Q: What does HSE12+SOC give for La8Ge5Bi [I-4]?
A: The density of states within about 0.4 eV of the Fermi level is 0.477 states/eV per atom.

Q: What does BEEF-vdW give for a neutral hydrogen interstitial in CsNa2P [Pmmn] (32-atom cell, from the pure elements)?
A: The defect formation energy is 0.4 eV.

Task: estimate the HSE result for the (010) surface of LaRh6In5 [Cmmm] (6.8 Å film) (remark: doubtful: it includes the strain energy of another functional's geometry).
Answer: surface energy 1.4 J/m²

Task: estimate the GGA-PBEsol result for the (10-10) surface of CaZnGe [P-62m] (17.9 Å film).
Answer: surface energy 1.1 J/m²

Q: What does HISS give for the (010) surface of NbW2Mo3 [Cmmm] (9.5 Å film)?
A: The work function is 3.7 eV.

Task: estimate the HSE result for CsCl2 [P-1].
Answer: calculated widest gap near the Fermi level 3.537 eV and calculated gap between filled and empty levels 3.537 eV

Task: estimate the r²SCAN result for Ir substituting for Co (site 1 of 2) in LaYCo2 [C2] (1 in 14).
Answer: lattice constant a 4.118 Å, lattice constant b 10.64 Å, lattice constant c 3.924 Å, mean distance from the doped site to its 2 nearest neighbours 2.487 Å and change in volume per atom 0.810 %

Q: What does r²SCAN+SOC give for the (10-10) surface of ScZnIn [P-62m] (6.6 Å film)?
A: The density of states within about 0.2 eV of the Fermi level is 0.855 states/eV per atom.

Task: estimate the HSE result for the (110) surface of Sr2MgSb2 [Cmc2_1] (9.2 Å film).
Answer: surface energy 0.8 J/m²

Task: estimate the LDA result for a (010) film of MnFe6Al5 (about 12 Å thick ({110} on the underlying cubic axes), with Mg for the outermost Al).
Answer: work function 3.3 eV

Q: What does PET-OMAD-S (machine-learned potential) give for antimony substituting for copper in PtCu3 [Pm-3m] (1 in 24)?
A: The substitution energy is -0.2 eV.

Task: estimate the PET-OMat-S (machine-learned potential) result for Mn2Fe2Co3Ni9 [Pmm2].
Answer: shear modulus (Hill average) 88.03 GPa, Young's modulus (Hill average) 225.0 GPa and Poisson's ratio (Hill average) 0.278